[r2SCAN] ZrAl3-type Pd3In (#139): imaginary part of the interband dielectric function at 3 eV = 10, imaginary part of the interband dielectric function at 5 eV = 5.9
[r2SCAN+rVV10] CsNaPuCl6 (#163): magnitude of the spin contribution to the plutonium magnetic moment in the presence of SOC = 3.66 Bohr magnetons, net μ_spin (SOC) = 3.84 μB per formula unit
[r2SCAN] Sc2Co2Si (#71): normalized volume derivative of the magnetic moment, (V/M)(dM/dV) = 2.92, bulk modulus under hydrostatic loading = 120 GPa
[r2SCAN] MgPd3Al2 (#123): shear modulus G = 53.8 GPa, Young's modulus (Y) = 142 GPa, Poisson's ratio ν = 0.32, crystallographic density Dx = 7.44 g/cm^3, bulk modulus under hydrostatic loading = 133 GPa, elastic anisotropy index Aᵁ = 1.0